Calculated properties

compound, space group, system, theory, shortest Se–Se distance [Å]
monoclinic Li18Th9As16Se2, C2/m, middle dopant pair, r2SCAN meta-GGA, 6.068